Simulation summary

LDA predicts that hafnium-doped wurtzite Al₀.₆₇Sc₀.₃₃N (6.25% of the cation sites) with 2.08% compensating cation vacancies (fully relaxed, one Al₂₈Sc₁₆Hf₃N₄₈ SQS, uniform switching through the layered hexagonal (P6_3/mmc) structure) (remark: not checked against measurements) has a polarization switching barrier of 25.4 meV per formula unit, a relative energy of the reversed state (initial state = 0, dopants not redistributed) of 2.2 meV per formula unit and a spontaneous polarisation along c, taken as half the switched charge of 86.8 μC cm⁻².

r2SCAN+rVV10 predicts that polar orthorhombic (Pca21) Hf0.5Zr0.5O2 with Ce on 6.25% of the cation sites ((111) film at 0% biaxial strain, one quasi-random Hf15Zr15Ce2O64 cell, uniform polarization reversal with the polar and spacer layers swapping roles) (remark: not checked against measurements) has a polarization switching barrier of 50.7 meV per formula unit, a relative energy of the reversed state (initial state = 0, dopants not redistributed) of -0.3 meV per formula unit, a spontaneous polarisation along c, taken as half the switched charge of 51.2 μC cm⁻² and a P_s along the film normal of 29.9 μC cm⁻².

r2SCAN+rVV10 gives polar orthorhombic (Pca21) ZrO₂ with Pb on 3.12% of the cation sites and compensating vacancies on 1.56% of the O sites (zero stress, single Zr₃₁PbO₆₃ SQS, lowest-energy unconstrained switching path found, 32 f.u. reversed) (remark: not checked against measurements) a polarization switching barrier of 39.9 meV per formula unit.

r2SCAN predicts that polar orthorhombic (Pca21) ZrO2 with Y on 6.25% of the cation sites, Si on 3.12% of the cation sites and compensating vacancies on 1.56% of the O sites (stress-free, one quasi-random Zr29Y2SiO63 cell, lowest unconstrained path found for polarization reversal in 32 formula units) (remark: not checked against measurements; its saddle is one of uniform reversal) has a polarization switching barrier of 38.8 meV per formula unit.

PBEsol gives polar orthorhombic (Pca21) HfO₂ with Ti on 6.25% of the cation sites (zero stress, single Hf₃₀Ti₂O₆₄ SQS, lowest-energy unconstrained switching path found, 32 f.u. reversed) (remark: not checked against measurements) a polarization switching barrier of 56.5 meV per formula unit.

HSE06 on r2SCAN+rVV10 geometries predicts that polar orthorhombic (Pca21) ZrO2 with Ge on 6.25% of the cation sites ((001) film at +2% biaxial strain, one quasi-random Zr30Ge2O64 cell, uniform polarization reversal with oxygen crossing the cation planes, through Pbcm) (remark: not checked against measurements) has a polarization switching barrier of 240.5 meV per formula unit.

r2SCAN predicts that polar orthorhombic (Pca21) Hf0.5Zr0.5O2 with La on 6.25% of the cation sites and compensating vacancies on 1.56% of the O sites ((111) film at 0% biaxial strain, one quasi-random Hf15Zr15La2O63 cell, lowest unconstrained path found for polarization reversal in 32 formula units) (remark: not checked against measurements) has a polarization switching barrier of 46.6 meV per formula unit.

PBEsol predicts that polar orthorhombic (Pca21) Hf₀.₅Zr₀.₅O₂ with Gd on 6.25% of the cation sites and compensating vacancies on 1.56% of the O sites (Hf₁₅Zr₁₅Gd₂O₆₃ SQS (one configuration), (001) film strained biaxially by +1%, collective polarization reversal, anions crossing the cation planes, Pbcm-mediated) (remark: not checked against measurements) has a polarization switching barrier of 149.3 meV per formula unit, a relative energy of the reversed state (initial state = 0, dopants not redistributed) of 4.0 meV per formula unit and a spontaneous polarisation along c, taken as half the switched charge of 67.1 μC cm⁻².

r2SCAN gives wurtzite Al₀.₆₇Sc₀.₃₃N containing 16.7 at.% gallium relative to total cations (biaxially strained (-2%) (0001) film, single Al₂₄Sc₁₆Ga₈N₄₈ SQS, coherent polarization reversal through the layered hexagonal phase) (remark: not checked against measurements) a polarization switching barrier of 418.0 meV per formula unit and a relative energy of the reversed state (initial state = 0, dopants not redistributed) of 1.4 meV per formula unit.

HSE06 on r2SCAN+rVV10 geometries predicts that In- and Nb-codoped o-ZrO₂ (Pca2₁), In at 12.5% and Nb at 12.5% of the cation sublattice (stress-free, single Zr₂₄In₄Nb₄O₆₄ special quasirandom structure, collective polarization reversal through the Pbcm intermediate with oxygen crossing the cation planes) (remark: not checked against measurements) has a polarization switching barrier of 149.0 meV per formula unit.

r2SCAN+rVV10 gives wurtzite Al₀.₆₇Sc₀.₃₃N with Mg on 4.17% of the cation sites and O on 4.17% of the anion sites (fully relaxed, one Al₃₀Sc₁₆Mg₂N₄₆O₂ SQS, uniform switching through the layered hexagonal (P6_3/mmc) structure) (remark: not checked against measurements) a polarization switching barrier of 69.9 meV per formula unit and a relative energy of the reversed state (initial state = 0, dopants not redistributed) of 6.1 meV per formula unit.

r2SCAN gives wurtzite AlN with a B cation site fraction of 16.7% and every dopant column along c fully occupied (Al₄₀B₈N₄₈ cell at zero stress, uniform ferroelectric switching through the h-BN-like structure) (remark: not checked against measurements) a polarization switching barrier of 397.3 meV per formula unit and a relative energy of the reversed state (initial state = 0, dopants not redistributed) of 0.0 meV per formula unit.

r2SCAN+rVV10 gives Ca- and Mo-codoped o-ZrO₂ (Pca2₁), Ca at 3.12% and Mo at 3.12% of the cation sublattice (stress-free, single Zr₃₀CaMoO₆₄ special quasirandom structure, collective polarization reversal through the Pbcm intermediate with oxygen crossing the cation planes) (remark: not checked against measurements) a polarization switching barrier of 126.2 meV per formula unit, a relative energy of the reversed state (initial state = 0, dopants not redistributed) of 0.2 meV per formula unit and a spontaneous polarisation along c, taken as half the switched charge of 67.4 μC cm⁻².

PBEsol gives polar orthorhombic (Pca21) ZrO₂ with Sc on 6.25% of the cation sites and compensating vacancies on 1.56% of the O sites ((001) thin film, in-plane biaxial strain -2%, one Zr₃₀Sc₂O₆₃ quasirandom supercell, homogeneous ferroelectric switching along the polar/spacer layer-exchange path) (remark: not checked against measurements) a polarization switching barrier of 36.9 meV per formula unit, a relative energy of the reversed state (initial state = 0, dopants not redistributed) of 17.8 meV per formula unit and a spontaneous polarisation along c, taken as half the switched charge of 55.4 μC cm⁻².

LDA gives wurtzite GaN containing 4.17 at.% boron relative to total cations (biaxially strained (-1%) (0001) film, single Ga₄₆B₂N₄₈ SQS, coherent polarization reversal through the layered hexagonal phase) (remark: not checked against measurements) a polarization switching barrier of 593.2 meV per formula unit and a relative energy of the reversed state (initial state = 0, dopants not redistributed) of 0.0 meV per formula unit.

PBEsol predicts that Pca2₁ HfO₂ with an uncompensated oxygen-vacancy concentration of 3.12% of the O sublattice (zero stress, Hf₃₂O₆₂ supercell, homogeneous polarization switching via the tetragonal phase) (remark: not checked against measurements) has a polarization switching barrier of 76.1 meV per formula unit, a relative energy of the reversed state (initial state = 0, dopants not redistributed) of 0.0 meV per formula unit and a spontaneous polarisation along c, taken as half the switched charge of 55.8 μC cm⁻².